Simulation summary

At the HSE06 on r²SCAN+rVV10 geometries level, anatase TiO2 with 2 Y for Ti and 2 Cl for O in 8 formula units (lowest arrangement found, stress-free, space group P-1) (remark: not checked against measurements; functionals give different forms of the anatase cell) shows a computed band gap Eg of 4.13 eV. At the LDA level, Y-doped layered hexagonal GaN (16.7% of cation sites, layers held flat) (stress-free, one quasi-random Ga40Y8N48 cell) (remark: the same calculation in HSE06 missed its lab check) shows a computed band gap Eg (counting any defect levels) of 1.37 eV. According to HSE06 on r²SCAN+rVV10 geometries, sphalerite-type AlN with Be and Si occupying 12.5% and 12.5% of the cation sublattice, respectively (stress-free, one quasi-random Al36Be6Si6N48 cell) (remark: this method missed its lab check) has a computed band gap Eg (counting any defect levels) of 3.94 eV. According to r²SCAN+rVV10, wurtzite MgTe, 180° domain wall, (11-20) wall plane (the armchair inversion boundary) (remark: not checked against measurements; small changes of the gap are unreliable) has a computed band gap Eg (of a single domain, on the supercell's k-mesh) of 3.16 eV, a computed band gap Eg (with the walls, on the supercell's k-mesh) of 3.11 eV, a ΔE_VBM relative to a single domain of 0.07 eV and a conduction band offset relative to a single domain of 0.02 eV. At the HSE06 on r²SCAN+rVV10 geometries level, a 180° domain wall on the (010) plane of Pca2_1 ZrO2 (with the tetragonal pattern reversed and the polar layers in register, which is locally Pbca, strained across the polar axis by 0% along a and -1.5% along b) (remark: not checked against measurements) shows a computed band gap Eg (of a single domain, on the supercell's k-mesh) of 5.50 eV, a computed band gap Eg (with the walls, on the supercell's k-mesh) of 5.46 eV, a ΔE_VBM relative to a single domain of -0.01 eV and a conduction band offset relative to a single domain of -0.05 eV. According to LDA, polar orthorhombic (Pca21) HfO2 (clamped to the polar phase's (111) plane at +1% biaxial strain, in its own lowest orientation) (remark: not checked against measurements) has a computed band gap Eg of 4.33 eV. According to r²SCAN+rVV10, perovskite-type BaTiO3 in which hafnium replaces 2 of the titanium atoms in 8 formula units (one quasi-random cell, stress-free, space group Cm) (remark: not checked against measurements) has a computed band gap Eg of 2.86 eV. At the HSE06 on r²SCAN+rVV10 geometries level, Al0.75Sc0.25N (wurtzite), Ga content 8.33% of cation sites ((0001) film at +1% biaxial strain, one quasi-random Al32Sc12Ga4N48 cell, lowest unconstrained path found for polarization reversal in 48 formula units) shows a computed band gap Eg (at the transition state) of 3.99 eV. At the DD-PBE0 on r²SCAN+rVV10 geometries level, a (001)-oriented SrTiO3/LaAlO3 perovskite superlattice (2 and 2 cation planes in turn, stress-free, space group P4bm) (remark: not checked against measurements) shows a computed band gap Eg of 3.35 eV. At the HSE06 on r²SCAN+rVV10 geometries level, tetragonal Hf0.5Zr0.5O2 in P42/nmc with Al at 6.25% and Sc at 6.25% of the cation sites and O vacancies at 3.12% of the O sites for charge neutrality (stress-free, one quasi-random Hf14Zr14Al2Sc2O62 cell) (remark: not checked against measurements; the tetragonal cell is distorted, and is tetragonal only on average) shows a computed band gap Eg (counting any defect levels) of 5.65 eV. According to HSE06 on r²SCAN+rVV10 geometries, B3-type AlN with Sc at 20.8% cation-site occupancy (stress-free, one quasi-random Al38Sc10N48 cell) (remark: this method missed its lab check) has a computed band gap Eg (counting any defect levels) of 4.22 eV. At the r²SCAN+rVV10 level, Ga-doped antipolar orthorhombic Pbca ZrO2 with 12.5% Ga on the cation sites and 3.12% charge-compensating O vacancies on the O sites (stress-free, one quasi-random Zr28Ga4O62 cell) (remark: not checked against measurements) shows a computed band gap Eg (counting any defect levels) of 4.13 eV. According to DD-PBE0 on r²SCAN+rVV10 geometries, perovskite-type CaTiO3 in which tin replaces 6 of the titanium atoms in 8 formula units (one quasi-random cell, stress-free, space group P21) (remark: not checked against measurements) has a computed band gap Eg of 5.16 eV. At the HSE06 on r²SCAN+rVV10 geometries level, polar orthorhombic (Pca21) ZrO2 with Si on 6.25% of the cation sites ((111) film at 0% biaxial strain, one quasi-random Zr30Si2O64 cell, uniform polarization reversal with the polar and spacer layers swapping roles) shows a computed band gap Eg (at the transition state) of 5.55 eV. At the DD-PBE0 on r²SCAN+rVV10 geometries level, LaScO3 in its perovskite form ((110) film at -2% biaxial strain, space group Pnma) (remark: not checked against measurements) shows a computed band gap Eg of 6.05 eV. According to r²SCAN, Si:Hf0.5Zr0.5O2 in the antipolar Pbca phase, 6.25 cation% Si (clamped to the polar phase's (001) plane at -2% biaxial strain, in its own lowest orientation, one quasi-random Hf15Zr15Si2O64 cell) (remark: not checked against measurements) has a computed band gap Eg (counting any defect levels) of 4.17 eV.